Simulation summary

1. a-SiO$_2$ (4.1 OH/nm²), reaction O-H* + SiH2(NEt2)2 → O-SiH2(NEt2)* + HNEt2 (SiH2(NEt2)2 = bis(diethylamino)silane) at a full inhibitor layer of (dimethylamino)trimethylsilane (bound by SiMe3(NMe2) + H* → SiC3H9* + C2H7N; 2.8 per nm²), less one molecule per cell,, 1.45 nm² cell, gas at 10 Pa: transition-state theory on r2SCAN+rVV10 (remark: not checked against measurements; one patch of a glass that a learned potential made; the slab has a lower form; with estimated vibrations) log10 of the net rate per site in s⁻¹ at 150 °C, for this reaction in the absence of competing ones -2.9, log10 of the net rate per site in s⁻¹ at 250 °C, for this reaction in the absence of competing ones -3.1, log10 of the net rate per site in s⁻¹ at 350 °C, for this reaction in the absence of competing ones -3.1
2. OH/NH-covered β-Si$_3$N$_4$(0001), with 6.0 OH nm⁻² and 6.0 NH nm⁻², reaction N-H* + HfI4 → N-HfI3* + HI, 1.50 nm² cell, gas at 10 Pa: transition-state theory on rev-vdW-DF2//r2SCAN+rVV10 (remark: this method missed its lab check on sticking probabilities; includes a surface proton's move; other bonds change too; the saddle may be that of another motion; the slab has a lower form; with estimated vibrations) log10 of the net rate per site in s⁻¹ at 150 °C, for this reaction in the absence of competing ones -11.6, log10 of the net rate per site in s⁻¹ at 250 °C, for this reaction in the absence of competing ones -9.5, log10 of the net rate per site in s⁻¹ at 350 °C, for this reaction in the absence of competing ones -8.2, log10 of the net rate per site in s⁻¹ at 450 °C, for this reaction in the absence of competing ones -7.2